DFT results

Na2HgSnSSe3 [No. 8] by HSE06 => computed bandgap 1.6 eV
TiMoRu2 [No. 63] by HSE06 => computed bandgap 0.0 eV
Mg2ScZn6 [No. 191], using the Mg2TiZn6 cell parameters by vdW-DF => computed bandgap 0.0 eV
Mg2AgInSe4 [No. 8] by r²SCAN+SOC => computed bandgap 0.6 eV
Na3MnH6 [No. 148], -1.2% (11-20) biaxial strain by HSE06 => computed bandgap 2.4 eV
TiNbAl [No. 194] by r²SCAN+SOC => computed bandgap 0.0 eV
MgO [Fm-3m], +1.6% uniaxial strain along [110], other dimensions held by PBE0 => computed bandgap 7.0 eV [measured: unstrained MgO (Fm-3m): band gap = 7.7 eV (approximate)]
Cd3SnTe4 [No. 166], using the Pb3SnTe4 cell parameters by BEEF-vdW => computed bandgap 0.0 eV
MgCd3Hg2Te6 [P3m1] by HSE06 => computed bandgap 0.8 eV
W2AgCuAl8 [P312] by r²SCAN+rVV10 => computed bandgap 0.0 eV
CsRbCdCa2O4 [No. 8] by DD-RSH-CAM => computed bandgap 4.2 eV
Cs3Li3P2 [R-3m] by DD-r²SCANH => computed bandgap 2.6 eV